First-principles data

TlCa2PuCl8 [P2/m] | r2SCAN+U | hull distance: 58 meV per atom | mass density: 3.65 g cm⁻³
Sc4ZnC2Bi [P-6m2] | r²SCAN (remark: metallic, and in good metals electrons carry most of the heat) | bulk/shear modulus ratio: 1.81 | longitudinal speed of sound: 5.31 km/s | shear-wave speed c_s: 2.99 km/s | average speed of sound: 3.33 km/s | θ_D: 379 K | glass limit of κ_lat: 0.92 W m-1 K-1